| Compound | Space group | Case | Functional | Remark | E_form [eV atom⁻¹] | experiment |
|---|---|---|---|---|---|---|
| 4H-ZnS | P63mc | - | r2SCAN+rVV10 | doubtful: it includes the strain energy of another functional's geometry | -1.0 | ZnS (phase not stated): formation enthalpy -205.6 kJ/mol, or -1.065 eV/atom (298 K) |
| Ag2InGaO4 | C2/m | - | r2SCAN+D3(BJ)-ATM | - | -1.3 | - |
| monoclinic Ti4Si3Ge | P2/m, no. 10 | - | SCAN | doubtful: it includes the strain energy of another functional's geometry | -0.5 | - |
| tetragonal NbScCa2O6 | P4/mmm, no. 123 | - | MACE-MPA-0 (machine-learned potential) | - | -3.1 | - |
| trigonal W2Nb2S7Se | P3m1, no. 156 | - | PBE+D3(BJ) | - | -1.0 | - |
| orthorhombic Nb3Ta2C5 | Amm2, no. 38 | - | r²SCAN | doubtful: it includes the strain energy of another functional's geometry | -0.3 | - |
| orthorhombic NbTa2VC4 | Pmm2, no. 25 | - | r2SCAN+rVV10 | - | -0.7 | - |
| rhombohedral NbTaLi2O6 | R-3, no. 148 | - | GGA-PBEsol | - | -2.7 | - |
| hexagonal niobium monophosphide | P63/mmc, no. 194 | - | GGA-PBEsol | - | -0.6 | - |
| MgCr4O8 | F-43m | spins ferromagnetic | LAK | doubtful: it includes the strain energy of another functional's geometry | -2.4 | - |
| monoclinic TaZrSiGe | Pm, no. 6 | - | revPBE | doubtful: it includes the strain energy of another functional's geometry | -0.5 | - |
| Sn2GeSiO8 | Cmmm | - | GGA-PBEsol | - | -2.0 | - |
| hexagonal TaSiC2 | P63mc, no. 186 | - | GGA-PBE | - | 0.1 | - |
| monoclinic Sn2Ge3S5 | C2/m, no. 12 | - | rSCAN | doubtful: it includes the strain energy of another functional's geometry | -0.2 | - |
| monoclinic Zn2CdSeTe2 | Cm, no. 8 | - | r²SCAN | - | -0.6 | - |
| cubic boron monoarsenide | - | - | WC | - | -0.1 | - |